Simulation summary

3C-carborundum in F-43m, cubic, Te substitutional on C, charge state +1, 1 unpaired electron, free-carrier scattering neglected, defect concentration 1 × 10²⁰ cm⁻³, T = 300 K, RTA by r2SCAN + T-matrix and Boltzmann transport (remark: this method missed its lab check on dopants that give free carriers; the defect's scattering is probably a little low; leaves out scattering by the defect's spin or reorientation; may not be converged in the phonon mesh) => phonon frequency (below which 50% of the heat is carried) 2.6 THz, phonon mean free path (below which 50% of the heat is carried) 420 nm